AlN, $\mathrm{H_{i}}$-$\mathrm{Ge_{Al}}$ associate, charge -1, spin 1/2, about Cs symmetry, nucleus: N with 3 Al at 1.84 Å, 2.3 Å from the atom with the most spin
functional: HSE
remark: this charge is never the stable one
a$_{iso}$(¹⁴N): 74.1 MHz
dipolar hyperfine coupling T of ¹⁴N (A∥ = A$_{iso}$ + 2T): 7.29 MHz
¹⁴N nuclear quadrupole coupling constant: 0.76 MHz
EFG asymmetry (V$_{xx}$ − V$_{yy}$)/V$_{zz}$: 0.15
spin density integrated over the atom's Voronoi cell: 0.167 electrons
N$_{s}$↑ − N$_{s}$↓ in the atom's PAW sphere: 0.025 electrons